With r²SCAN+U, we obtain for GaCrF4 [C2/c] a mean electron mass of 2.00 m_e. Calculations on Cs₂TlInF₆ [Fm3̄m] with DFT-r2SCAN yield a calculated least direct gap with spin-orbit coupling of 5.00 eV. With DFT-r2SCAN, we obtain for Rb₂PuTa₂O₇ [I4/mmm] a magnetisation of 0.35 T and a spin polarisation at Fermi level of 81 %. With DFT-r2SCAN, we obtain for La₂MgNi₄As₃ [P4̄m2] a resistivity times mean free path along worst axis of 25.6 ×10⁻¹⁶ Ω m².